Calculations on Ba6Sc2Al4O15 in P2/c with r2SCAN yield a CBM effective mass of 0.78 mₑ.